## Pd5Au4Sn (P4/m), (121) surface
r²SCAN results
work function Φ: 5.05 eV

## WZnAl2 (I4/mmm, no. 139)
r²SCAN results
bulk modulus K: 165 GPa

## CaYSi2Te6 (P-1, no. 2)
r2SCAN+rVV10 results
bulk modulus K: 36 GPa

## YNb3Se6 (P6322, no. 182)
r²SCAN results
magnetization M: 0.00 Bohr magnetons per atom

## Ta6Ir2Pt5Sn7 (P1, no. 1), He interstitial defect (He_i)
r²SCAN results
remark: in a cell of 20 atoms
E_b of one added He atom: -0.65 eV
effective volume of one added helium atom: 2.2 Å³

## CsReSiN4 (P-3m1)
r2SCAN+rVV10 results
bulk modulus K: 58 GPa

## NaAl3 (P63/mmc, no. 194)
r²SCAN results
bulk modulus K: 51 GPa

## MgZr8Al2Pb4N4 (Pm, no. 6)
GGA-PBEsol results
bulk modulus K: 96 GPa

## ThMo2 (Fd-3m, no. 227)
GGA-PBEsol results
bulk modulus K: 156 GPa

## MgPtTe (1 0 0) (F-43m, no. 216)
r²SCAN results
work function Φ: 4.19 eV

## MoGeSi (P4/nmm)
r²SCAN results
calculated band-gap energy: 0.00 eV

## Zn2Fe3RhO8 (R-3m, no. 166)
r2SCAN+U results
maximum local magnetic moment: 4.01 μ_B
saturation magnetization: 0.00 T
energy by which FM order is favored over the best competing order: -7 meV per magnetic atom